Computed values

the polar Pca2₁ phase of HfO2 with 6.25 cat.% Gd and compensating vacancies on 1.56% of O sites (on a (111) polar-phase template at +2% epitaxial strain, in its own energetically favored orientation, one Hf30Gd2O63 quasirandom configuration) was studied in r2SCAN+rVV10, where its cell volume divided by the number of cation sites equals 34.32 Å^3 and its average in-plane stress (positive = tensile, negative = compressive) equals 6.5 GPa.
Within r2SCAN+rVV10, HfO2 in the antipolar Pbca structure, dual-substituted on the cation sublattice with 6.25% La and 6.25% Ta (on a (001) polar-phase template at 0% epitaxial strain, in its own energetically favored orientation, one Hf28La2Ta2O64 quasirandom configuration) is found to have a cell volume divided by the number of cation sites of 33.45 Å^3 and an average in-plane stress (positive = tensile, negative = compressive) of -0.3 GPa.
layered hexagonal (held flat) Al0.75Sc0.25N with Zn on 2.08% of the cation sites and Hf on 2.08% of the cation sites (stress-free, one quasi-random Al34Sc12HfZnN48 cell) was studied in r2SCAN+rVV10, where its cell volume divided by the number of cation sites equals 21.47 Å^3 and its unit-cell c/a ratio equals 1.258.
polar Pca2₁ HfO2 with cation-site fractions of 6.25% Ca and 12.5% Nb (zero pressure, single Hf26Nb4Ca2O64 SQS realization, lowest switching path found with all atoms free to move independently, 32 f.u.) was studied in r2SCAN+rVV10, where its transition-state volume per cation equals 33.32 Å^3 and its calculated band gap (at the transition state) equals 3.34 eV.
polar orthorhombic (Pca21) HfO2 with Sc on 6.25% of the cation sites and compensating vacancies on 1.56% of the O sites ((111) film at 0% biaxial strain, one quasi-random Hf30Sc2O63 cell, uniform polarization reversal with the polar and spacer layers swapping roles) was studied in r2SCAN+rVV10, where its transition-state volume per cation equals 33.01 Å^3 and its calculated band gap (at the transition state) equals 4.52 eV.
Within r2SCAN+rVV10, polar orthorhombic (Pca21) ZrO2 with Se on 3.12% of the anion sites (stress-free, Zr32O62Se2 cell, uniform polarization reversal with oxygen crossing the cation planes, through Pbcm) is found to have a transition-state volume per cation of 34.14 Å^3 and a calculated band gap (at the transition state) of 2.33 eV.
Within r2SCAN+rVV10, the polar Pca2₁ phase of ZrO2 with 6.25 cat.% Sr and compensating vacancies on 3.12% of O sites ((001) film, εxx = εyy = 0%, single SQS cell (Zr30Sr2O62), lowest unconstrained switching pathway found, 32 f.u. switched) is found to have a transition-state volume per cation of 34.25 Å^3 and a calculated band gap (at the transition state) of 4.07 eV.
Within r2SCAN+rVV10, polar orthorhombic (Pca21) Hf0.5Zr0.5O2 with uncompensated vacancies on 1.56% of the O sites ((111) film at -2% biaxial strain, one quasi-random Hf16Zr16O63 cell, uniform polarization reversal with oxygen crossing the cation planes, through Pbcm) is found to have a transition-state volume per cation of 32.02 Å^3 and a calculated band gap (at the transition state) of 2.21 eV.